Calculated properties

[r²SCAN ΔSCF] silicon (Si), complex of a substitutional zinc atom and a hydrogen interstitial (Zn_Si–H_i), charge -1, atom: Si with 1 Zn at 2.31 Å and 3 Si at 2.33 to 2.34 Å, 2.3 Å from the defect (remark: such values missed their lab check; one k-point can split like atoms by about 0.3 eV; the frozen core may make Si's shifts 10 to 20% too large): core-level Si 2p binding-energy shift (relative to the perfect crystal) = -0.97 eV, initial-state part of the Si 2p shift (relative to the perfect crystal) = -0.97 eV, final-state (screening) part of the Si 2p shift (relative to the perfect crystal) = 0.00 eV
[PBEsol ΔSCF on HSE06 geometries] model structure 2 for the SiO2-on-Si(001) system, Si atom (bonded to 1 H at 1.49 Å, 1 O at 1.64 Å and 2 Si at 2.32 to 2.47 Å; bonded to the added H; 1.5 Å into the Si from the interface) at interstitial H (charge 0; spin moment 1 μB; 1.9 Å into the Si from the interface) in a stack (remark: atoms' shifts narrowly missed their lab check; one small model of the interface; the mean of any spin-split line; the frozen core made Si's shifts 12% too large in test molecules): core-level Si 2p binding-energy shift (relative to the mean line inside the Si without the defect) = 0.94 eV
[HSE06 ΔSCF] heterostructure of SiO2 on 4H-SiC with (1-100) substrate orientation, Si atom (bonded to 1 O at 1.66 Å and 3 C at 1.78 to 1.94 Å; 1.8 Å from the defect's centre; 0.1 Å into the 4H-SiC from the interface) at a C dangling bond (backed by three Si) (charge -1; 0.2 Å into the 4H-SiC from the interface) in a stack (remark: atoms' shifts narrowly missed their lab check; one small model of the interface; the frozen core made Si's shifts 12% too large in test molecules): core-level Si 2p binding-energy shift (relative to the same atom without the defect) = -1.16 eV